Computed values

fluorite CdF2 [Fm-3m]
functional: CAM-B3LYP
bandgap calculated with CAM-B3LYP: 8.38 eV
experiment: band gap 8.0 eV (cubic fluorite)